formula & case & theory & remark & result \\
\hline
GaAs (F-43m) with Si on 1.56% of the Ga sites (3.4×10²⁰ cm⁻³) & periodic array of neutral dopants, at the undoped r2SCAN lattice, no spin-orbit coupling & LAK on r2SCAN geometries & not checked against measurements & computed band gap Eg of the undoped host 1.416 eV \\
ZnO (P63mc) with Sn on 6.25% of the Zn sites (2.6×10²¹ cm⁻³) & periodic array of neutral dopants, at the undoped r2SCAN lattice, no spin-orbit coupling & r²SCAN & not checked against measurements & computed band gap Eg of the undoped host 1.232 eV; computed bandgap from the top of the filled bands to the bottom of the empty bands in the doped cell, on the sampled k-mesh 0.839 eV \\
gallium-doped Si3Ge (P-4m2) containing 3.8×10²⁰ cm⁻³ of substitutional Ga_Si (1.04% of that sublattice) & ordered alloy, periodic array of neutral dopants, site beside 2 Si and 2 Ge, at the undoped r2SCAN lattice, site symmetry mm2, no spin-orbit coupling & TASK on r2SCAN geometries & not checked against measurements & computed band gap Eg of the undoped host 0.756 eV \\
W-substituted InGaZnO4 (R3m, 11.1% of the Zn sublattice, 1.4×10²¹ cm⁻³) & crystal with separate Ga and Zn layers, neutral dopants in a periodic supercell, undoped r2SCAN lattice parameters, Cs site symmetry, without SOC & LAK on r2SCAN geometries & not checked against measurements & computed band gap Eg of the undoped host 1.981 eV \\
4H-SiC (P63mc) with Al on 6.25% of the C sites (3.0×10²¹ cm⁻³) & periodic array of neutral dopants, site beside 4 Si (hexagonal), at the undoped r2SCAN lattice, site symmetry 3m, no spin-orbit coupling & HSE06 on r2SCAN geometries & not checked against measurements & computed band gap Eg of the undoped host 3.137 eV \\
Tl-doped In2O3 (Ia-3, 9.5×10²⁰ cm⁻³, 3.12% of In sites substituted) & neutral dopants periodically arranged on sites of symmetry 2 with 6-fold oxygen coordination, undoped lattice constants from r2SCAN, SOC omitted & HSE06 on r2SCAN geometries & not checked against measurements & computed band gap Eg of the undoped host 2.587 eV \\
3C-SiC (F-43m) with In on 3.7% of the C sites (1.8×10²¹ cm⁻³) & periodic array of neutral dopants, at the undoped r2SCAN lattice, no spin-orbit coupling & r²SCAN & not checked against measurements & computed band gap Eg of the undoped host 1.720 eV \\
GaN (P63mc) with Se on 2.08% of the N sites (9.2×10²⁰ cm⁻³) & periodic array of neutral dopants, at the undoped r2SCAN lattice, no spin-orbit coupling & r²SCAN & not checked against measurements & computed band gap Eg of the undoped host 2.326 eV \\
2H-phase WSe2 (P63/mmc) with 2% Nb-for-W substitution (dopant concentration 3.2×10²⁰ cm⁻³) & layered bulk, neutral dopants in a periodic supercell, undoped r2SCAN+rVV10 lattice parameters, without SOC & r2SCAN on r2SCAN+rVV10 geometries & not checked against measurements & computed band gap Eg of the undoped host 1.136 eV \\
GaAs (F-43m) with C replacing 3.12% of the As atoms (6.9×10²⁰ cm⁻³) & periodically doped with neutral impurities, r2SCAN cell parameters from before doping, excluding SOC & r²SCAN & not checked against measurements & computed band gap Eg of the undoped host 0.926 eV \\
SiGe (F-43m) with Ga replacing 0.926% of the Ge atoms (2.2×10²⁰ cm⁻³) & ordered-alloy model without spin-orbit coupling, periodic arrangement of neutral dopant atoms, undoped bulk r2SCAN cell dimensions & r²SCAN & not checked against measurements & computed band gap Eg of the undoped host 0.774 eV \\
SiC (polytype 3C, space group F-43m, dopant N, Si-site dopant occupancy 3.12%, concentration 1.5×10²¹ cm⁻³) & neutral impurities periodically arranged on sites of 3m symmetry, undoped crystal's r2SCAN cell dimensions, no spin-orbit interaction & HSE06 on r2SCAN geometries & not checked against measurements & computed band gap Eg of the undoped host 2.223 eV; computed bandgap from the top of the filled bands to the bottom of the empty bands in the doped cell, on the sampled k-mesh 1.143 eV \\
InAs (space group F-43m) doped with Tl to 1.1×10²¹ cm⁻³ (6.25% substitution of In) & periodically repeated neutral impurity, at the pure host's r2SCAN+rVV10 lattice constants, SOC not included & r²SCAN & not checked against measurements & computed band gap Eg of the undoped host 0.128 eV; computed bandgap from the top of the filled bands to the bottom of the empty bands in the doped cell, on the sampled k-mesh 0.029 eV \\
c-Si (Fd-3m) containing 1.5×10²¹ Te atoms per cm³ on lattice sites (3.12 at.%) & periodically doped with neutral impurities, r2SCAN cell parameters from before doping, excluding SOC & r²SCAN & not checked against measurements & computed band gap Eg of the undoped host 0.779 eV \\
SiGe (F-43m) with P replacing 3.7% of the Si atoms (8.7×10²⁰ cm⁻³) & ordered-alloy model without spin-orbit coupling, periodic arrangement of neutral dopant atoms, undoped bulk r2SCAN cell dimensions & TASK on r2SCAN geometries & not checked against measurements & computed band gap Eg of the undoped host 1.105 eV \\
W-substituted InGaZnO4 (R3m, 11.1% of the Ga sublattice, 1.4×10²¹ cm⁻³) & crystal with separate Ga and Zn layers, neutral dopants in a periodic supercell, undoped r2SCAN lattice parameters, Cs site symmetry, without SOC & TASK on r2SCAN geometries & not checked against measurements & computed band gap Eg of the undoped host 2.671 eV \\